| formula | symmetry | system | functional | remark | result | measured |
|---|---|---|---|---|---|---|
| (110) D1a Ni$_{4}$W surface | - | 8.0 Å slab | vdW-DF | - | workfunction 4.1 eV | - |
| MoSeTe | - | point defect V$_{Te}$[0] (site 2 of 2) in a sheet, 36-site supercell, all Δμ = 0 relative to the elemental phases | r2SCAN meta-GGA | - | E$_{f}$ 1.7 eV | - |
| ScInGa2Se6 | P-3m1 | neutral Se vacancy (next to 1 Ga and 3 In), 40-atom cell, from the pure elements | MACE-MPA-0 (machine-learned potential) | - | E$_{f}$ 0.8 eV | - |
| CaPbTe$_{2}$ | - | film, in (11$\bar{2}$0) orientation,, film thickness ~9 Å, {110}-oriented with respect to the parent cubic axes, S in place of the outermost Te | HSE06@PBE | - | ionisation energy 4.9 eV | - |
| wurtzite ZnS | P63mc | (10-10) surface, 9.8 Å film | PBE0@PBE | - | conduction band minimum below the vacuum level 2.9 eV | ZnS (cubic, F-43m): electron affinity = 3.9 eV (298 K) |
| GaAlNAs | P3m1 | neutral Ga-on-Al antisite (site 1 of 3), 36-atom cell, from the pure elements | DFT (PBE) | - | E$_{f}$ 0.5 eV | - |
| (10$\bar{1}$0) CdSe$_{3}$Zn$_{2}$ surface | P6$_{3}$mc | 3.5 Å slab | HSE06@PBE | - | calculated minimum vertical band gap 2.854 eV | - |
| Al$_{2}$InSb$_{3}$ | P1 | point defect V$_{In}$[0] (site 2 of 2), 24-site supercell, all Δμ = 0 relative to the elemental phases | DFT (PBE) | doubtful | E$_{f}$ 2.3 eV | - |
| NiFe | C2/m | (001) surface, 4.3 Å film | vdW-DF-C09 | - | workfunction 4.0 eV | - |
| (010) Ge$_{2}$Si$_{2}$VW surface | Cmmm | 4.0 Å slab | DFT (PBE) | - | workfunction 4.4 eV | - |
| CaCl$_{6}$Mg$_{2}$ | - | two-dimensional (2D) nanosheet | DFT (PBEsol) | - | conduction band minimum below the vacuum level 2.7 eV | - |
| sulvanite-type Cu$_{3}$Se$_{4}$Ta | P$\bar{4}$3m | point defect Cu$_{Ta}$[0], 32 atoms per supercell | DFT (PBEsol) | doubtful: the moment doesn't fit the electron count, so bands are partly filled on this k-mesh | total spin magnetic moment of the cell 1.322 μ_B; max. atomic spin moment m$_{s}$ 0.150 μ_B | - |
| ZnCl2 | Pna21 | (100) surface, 12.8 Å film | RPBE | doubtful: it includes the strain energy of another functional's geometry | surface energy 0.2 J/m² | - |
| (100) CoMnSi surface | Pnma | 8.4 Å slab | DFT-LDA | - | density of electronic states g(E) within roughly 0.2 eV on either side of the Fermi level 0.933 states/eV per atom; spin polarization near the Fermi level -30.08 %; max. atomic spin moment m$_{s}$ 3.216 μ_B | - |
| (111) L12 MnNi$_{3}$ surface | - | 4.0 Å slab | DFT (PBEsol) | - | surface energy 2.4 J/m² | - |
| CuI | P3m1 | two-dimensional (2D) nanosheet, thickness of 4 layers | PBE+D3(BJ) | - | energy of cleavage 0.3 J/m² | - |
| (110) ClCs surface | Pm$\bar{3}$m | 14.0 Å slab | DFT (PBE) | doubtful: it includes the strain energy of another functional's geometry | surface energy 0.1 J/m² | - |
| (100) BaOSZn surface | Cmcm | 7.8 Å slab | HSEsol | - | conduction band minimum below the vacuum level 2.1 eV | - |
| ScBi2AlO6 | R-3 | Pb-on-Bi substitution, 1 in 8 | DFT (PBE) | doubtful: it includes the strain energy of another functional's geometry | substitution energy 1.0 eV | - |
| Hf$_{2}$S$_{6}$Ti | C2/m | - | DFT-LDA | - | cell volume per atom 20 Å³/atom | - |
| CsF$_{2}$N$_{2}$Re | C2/c | - | DFT (PBEsol) | - | a 9.231 Å; unit cell dimension b 7.979 Å; unit cell dimension c 6.511 Å; mass density 5.687 g/cm³; mean NN distance 2.013 Å; β (conventional cell) 110.3 degrees | - |
| MgGeAsP | I212121 | - | LAK | doubtful: it includes the strain energy of another functional's geometry | E$_{form}$ -0.4 eV per atom | - |
| rock-salt HfN | - | - | r²SCAN+SOC | doubtful: it includes the strain energy of another functional's geometry | E$_{form}$ -1.9 eV per atom | formation enthalpy = -369.4 kJ/mol (NaCl type) |
| (100) MoNbPd$_{2}$Si$_{2}$ surface | Pmn2$_{1}$ | 7.4 Å slab | vdW-DF-C09 | - | workfunction 4.4 eV | - |